DFT results

Crystal, System, Theory, Remark, Result
Si-for-C substitution in the near-interface region of the SiO2/4H-SiC(11-20) stack, "at a depth of 3.7 Å in the 4H-SiC from interface 2, site bound to 4 Si", HSE06, one site in one model; includes a wider rearrangement of the stack; not converged with the cell's size; its depth differs with its charge; this method missed its lab check, E_vert(+4 → +3) − E_V in 4H-SiC 1.42 eV; reorganisation energy released in charge state +3 after vertical charge transition from +4 0.62 eV; E_vert(+3 → +4) − E_V in 4H-SiC 0.27 eV; reorganisation energy released in charge state +4 after vertical charge transition from +3 0.53 eV; configuration-coordinate difference ΔQ between the +4 and +3 charge states 2.2 amu^½ Å
an O vacancy near the interface of Al2O3 on 4H-SiC(0001), "5.4 Å into the amorphous Al2O3 from interface 1, the Si face, (0001), of 4H-SiC against Al2O3, at a site bonded to 3 Al", HSE06, one site in one model; a metastable level; includes a wider rearrangement of the stack; a lower structure may be missing; this method missed its lab check; includes rebonding, E_vert(+2 → +1) − E_V in 4H-SiC 2.85 eV; reorganisation energy released in charge state +1 after vertical charge transition from +2 1.84 eV; configuration-coordinate difference ΔQ between the +2 and +1 charge states 13.6 amu^½ Å